Computed values

| Compound | Symmetry | Case | Theory | Remark | Result |
|---|---|---|---|---|---|
| FePdO2 | R-3m | - | AM05 | doubtful: the result may owe much to the strain of another method's geometry | magnetic moment 0.31 μB per atom |
| ScInN2 | P3m1 | - | DFT (PBEsol) | - | formation energy -0.92 eV per atom |
| CuAl3W10Ti2 | Fmm2 | (001) biaxial strain, ε = +3% | HSE06 hybrid DFT | - | density of states within about 0.4 eV of the Fermi level 0.574 states/eV per atom; energy relative to the unstrained cell 40.50 meV/atom; mean in-plane stress, positive in tension 13.57 GPa |
| TaPt6Sn | P4/mmm | - | rSCAN | doubtful: it includes the strain energy of another functional's geometry | formation energy -0.56 eV per atom |
| PtCo2Fe5 | R3m | (0001) biaxial strain, ε = +1.5% | PBEsol+DMFT | - | largest lasting moment of a d shell in the paramagnet 2.340 μB; largest instantaneous moment of a d shell 2.633 μB |
| VCr7 | I4/mmm | at 2 GPa | r2SCAN meta-GGA | - | volume 11.4 Å³ per atom |
| L12 Rh3V | - | (111) plane strained biaxially by +2.4%, remaining dimensions unchanged | DFT (PBEsol) | - | theoretical band gap 0.00 eV |
| Ir6MoNb | P-6m2 | uniaxial strain ∥ [1-100]: +2.4%, transverse dimensions constant | DFT (PBEsol) | doubtful: the average over energy may be far from the value at the Fermi level itself, and can even change the other way | density of states within about 0.2 eV of the Fermi level 0.491 states/eV per atom |
| CuCsAs | C2/m | (100) biaxial strain, ε = -1.5% | r2SCAN meta-GGA | doubtful: the k-mesh, or the interpolation on it, may be too coarse | energy relative to the unstrained cell 2.989 meV/atom; mean in-plane stress, positive in tension -0.906 GPa |
| Hg3STe2 | P1 | - | DFT (PBEsol) | - | formation energy -0.11 eV per atom |
| TaSr2NO3 | Immm | at p = 2 GPa | M11 | - | theoretical smallest direct gap 7.056 eV |
| NiCo3Hf2Si4 | P-4m2 | - | PBEsol+SOC | - | theoretical band gap 0.00 eV |